Computed values

We ran LAK on r2SCAN geometries on an In atom (neighbours O at 2.01, 2.03 and 2.16 Å; H at 1.84 Å; nearest metal Zn at 3.27 Å; 1.84 Å from the defect) at an O vacancy holding two H (charge +2; as one H on metal and a hydroxyl; the missing O was bonded to 2 In and 1 Zn; nearest metals In at 2.1 Å, Zn at 2.1 Å, In at 2.2 Å, Ga at 2.9 Å and Zn at 3.4 Å) in amorphous phase of InGaZnO4 (3 K/ps quench) (remark: such values missed their lab check, which had only other elements; a learned potential made the glass) and found that its ¹¹⁵In nuclear quadrupole coupling constant (C_Q) is -251 MHz and its EFG tensor asymmetry is 0.88.
When an In atom (bonded to 5 O and 1 H; to 6 O without the defect; 2.08 Å from the defect) at an O vacancy holding one H (charge +1; as H on metal; the missing O was bonded to 4 In; nearest metals In at 2.0 Å, In at 2.3 Å, In at 2.6 Å, In at 2.7 Å and Ga at 3.4 Å) in amorphous In-Ga-Zn-O (In:Ga:Zn = 10:1:1) is calculated with r²SCAN (remark: such values missed their lab check, which had only other elements; a learned potential made the glass), the ¹¹⁵In nuclear quadrupole coupling constant (C_Q) is -90 MHz and the EFG tensor asymmetry is 0.20.
When an In atom (with a share of the trapped electrons; neighbours O at 2.09, 2.21, 2.23, 2.35 and 2.44 Å; nearest metal In at 2.84 Å; 2.16 Å from the defect) at an O vacancy (charge 0; the missing O was bonded to 2 In and 2 Zn; nearest metals In at 1.7 Å, In at 2.2 Å, Zn at 2.2 Å, Zn at 2.6 Å and In at 3.4 Å) in amorphous In-Ga-Zn-O (In:Ga:Zn = 4:2:3) is calculated with HSE06 on r2SCAN geometries (remark: such values missed their lab check, which had only other elements; a learned potential made the glass), the ¹¹⁵In nuclear quadrupole coupling constant (C_Q) is -236 MHz and the EFG tensor asymmetry is 0.85.
We ran r²SCAN on an In atom (bonded to 5 O at 2.06 to 2.34 Å) in amorphous In-Ga-Zn-O (In:Ga:Zn = 3:1:1) (quenched, defect-free, sample ID 4) (remark: such values missed their lab check, which had only other elements; a learned potential made the glass) and found that its ¹¹⁵In nuclear quadrupole coupling constant (C_Q) is 200 MHz and its EFG tensor asymmetry is 0.73.
When an In atom (bonded to 6 O at 2.06 to 2.37 Å) in amorphous In-Ga-Zn-O (In:Ga:Zn = 5:1:3) (quenched, defect-free, sample ID 3) is calculated with r2SCAN with semicore states (remark: such values missed their lab check, which had only other elements; a learned potential made the glass), the ¹¹⁵In nuclear quadrupole coupling constant (C_Q) is 262 MHz.
When an In atom (bonded to 4 O and 1 H; to 5 O without the defect; 1.92 Å from the defect) at an O vacancy holding one H (charge -1; as H on metal; the missing O was bonded to 3 In and 1 Zn; nearest metals Zn at 1.8 Å, In at 2.2 Å, In at 2.7 Å, In at 2.8 Å and In at 3.4 Å) in amorphous In-Ga-Zn-O (In:Ga:Zn = 2:1:1) is calculated with r²SCAN (remark: such values missed their lab check, which had only other elements; a learned potential made the glass; it may ionize in a larger cell; metals trap two of the electrons, and in HSE06 such forms are almost never as stable as charge +1), the ¹¹⁵In nuclear quadrupole coupling constant (C_Q) is -175 MHz and the EFG tensor asymmetry is 0.71.
When an In atom (bonded to 5 O; 2.75 Å from the defect) at interstitial H (charge +1; as a hydroxyl; nearest metals Ga at 2.3 Å, Ga at 2.4 Å, Ga at 2.6 Å, Zn at 2.7 Å and In at 2.7 Å) in amorphous In-Ga-Zn-O (In:Ga:Zn = 2:2:1) is calculated with r²SCAN (remark: such values missed their lab check, which had only other elements; a learned potential made the glass; the sign means little, as η is near 1), the ¹¹⁵In nuclear quadrupole coupling constant (C_Q) is -115 MHz and the EFG tensor asymmetry is 0.99.
We ran HSE06 on r2SCAN geometries on an In atom (bonded to 6 O; 2.52 Å from the defect) at interstitial H (charge +1; as a hydroxyl; nearest metals Ga at 2.4 Å, In at 2.5 Å, Ga at 2.5 Å, In at 2.5 Å and In at 2.6 Å) in a-InGaO (In:Ga = 3:1) (remark: such values missed their lab check, which had only other elements; a learned potential made the glass; the structure isn't a minimum in HSE06) and found that its ¹¹⁵In nuclear quadrupole coupling constant (C_Q) is -206 MHz.
When an In atom (bonded to 5 O at 2.05 to 2.37 Å) in amorphous In-Ga-Zn-O (In:Ga:Zn = 3:1:2) (quenched, defect-free, sample ID 7) is calculated with HSE06 on r2SCAN geometries (remark: such values missed their lab check, which had only other elements; a learned potential made the glass), the ¹¹⁵In nuclear quadrupole coupling constant (C_Q) is 247 MHz.
We ran LAK on r2SCAN geometries on an In atom (bonded to 6 O; to 5 O without the defect; 3.78 Å from the defect) at interstitial H (charge +1; as a hydroxyl; nearest metals In at 2.6 Å, In at 2.6 Å, In at 2.8 Å, In at 2.8 Å and In at 3.5 Å) in In2O3 (amorphous) (remark: such values missed their lab check, which had only other elements; a learned potential made the glass) and found that its ¹¹⁵In nuclear quadrupole coupling constant (C_Q) is -324 MHz.